Simulation summary

With r2SCAN, of the electrons alone, at long wavelengths, we obtain for W15O42(PO4)2 [R-3] a refractive index n of 2.109 and a refractive index anisotropy (Δn) of 0.008.
Calculations on the (100) surface of Cu6Zn6Al [Fmm2] with r2SCAN yield an E_surf of 1.44 J m-2.